amorphous oxide with a metal composition of In:Ga:Zn = 2:3:1, Ga atom (bonded to 5 O; 2.76 Å from the defect) at an O vacancy holding one H (charge +1; as H on metal; the missing O was bonded to 1 In and 2 Ga; nearest metals Ga at 1.7 Å, In at 2.0 Å, Ga at 2.8 Å, Ga at 2.9 Å and Ga at 3.3 Å) by LAK on r2SCAN geometries (remark: such values missed their lab check; a learned potential made the glass) → quadrupole coupling C_Q of ⁷¹Ga -16.6 MHz
Ag_Ta in a-Ta₄₀W₃₅Si₂₅, arithmetic mean over sites by PBEsol on r2SCAN geometries (remark: not checked against measurements; a learned potential made the glass; only 2 sites gave a value) → substitution energy (against bulk Ag and bulk Ta) 1.62 eV